At the r²SCAN level, AgCaF3 (Cmmm) (remark: elastically unstable) shows a ρ of 4.18 g/cm³. According to r²SCAN, AuGeP (C2) has an Au 5d orbital occupancy per atom of 9.5, a mean energy of the filled gold 5d states measured from the valence band edge of -4.99 eV, a Ge 4s orbital occupancy per atom of 1.5, a mean energy of the filled germanium 4s states measured from the valence band edge of -8.62 eV, a Ge 4p orbital occupancy per atom of 2.8 and a mean energy of the filled germanium 4p states measured from the valence band edge of -3.40 eV. At the r²SCAN level, Y2CaGeC (P4/mmm) shows a Ge-site Vzz of 3.16 ×10²¹ V/m², a quadrupole asymmetry parameter for germanium of 0.00, an absolute value of the nuclear quadrupole coupling constant of germanium of 15.0 MHz, a highest Ge NQR frequency of 2.50 MHz, a C-site Vzz of 0.42 ×10²¹ V/m² and a quadrupole asymmetry parameter for carbon of 0.00. According to r²SCAN+U shifted to the HSE06 gap, FeCO3 (C2/c) has a refractive index extrapolated to infinite wavelength of 1.80, an ε_inf of 3.24, a real refractive index (589 nm) of 1.83, a birefringence in the long-wavelength limit of 0.224, a birefringence value (Δn) at λ = 589 nm of 0.240 and an Abbe number (νd) of 41. When FeCO3 (calcite type, R-3c) is measured, the refractive index is 1.789 (geometric mean of ordinary (twice) and extraordinary indices). When FeCO3 (siderite, R-3c) is measured, the size of the birefringence is 0.24 (at 589 nm). According to r²SCAN+U shifted to the HSE06 gap, MnMgP2O7 (P2_1/c) has an index of refraction at 589 nm for light polarized 12° from the c-axis of 1.64, a real part of the refractive index at 589 nm with the electric field 11° off the a axis of 1.65 and a b-axis refractive index at 589 nm of 1.66. According to r²SCAN, Co10V2Y (Immm) has an average Y Bader charge of 1.66 e, an average V Bader charge of 0.84 e and an average Co Bader charge of -0.33 e. According to r²SCAN, AgCoLa3 (Pnma) has a ρλ along the worst axis of 41.7 ×10⁻¹⁶ Ω m². At the r²SCAN+rVV10 level, TlSe-type In0.5Ga0.5Se shows a ⟨ε2^inter⟩ (800–2500 nm) of 6.4. At the r²SCAN+rVV10 level, GaAg2GeTe4 (I-4) shows a formation energy of -0.1 eV per atom. At the r²SCAN level, Au2Ag3Y3 (P-62m) shows an elastic constant C11 of 123 GPa, an elastic constant C12 of 63.5 GPa, an elastic constant C13 of 64.7 GPa, an elastic constant C33 of 104 GPa and an elastic constant C44 of 35.0 GPa. According to r²SCAN, Pd8BAs2 (C2/m) has a Pd 4d orbital occupancy per atom of 9.2, a barycentre of the filled part of the Pd 4d band referenced to the Fermi energy of -3.06 eV, a B 2p orbital occupancy per atom of 2.3, a barycentre of the filled part of the B 2p band referenced to the Fermi energy of -4.24 eV, an As 4s orbital occupancy per atom of 1.6 and a barycentre of the filled part of the As 4s band referenced to the Fermi energy of -12.06 eV. According to r²SCAN with spin–orbit coupling, VPt6Zn (P4/mmm) has a magnetocrystalline anisotropy energy per unit volume of 1.79 MJ/m³ and a magnetocrystalline anisotropy (MCA) of 1.3 meV per magnetic atom.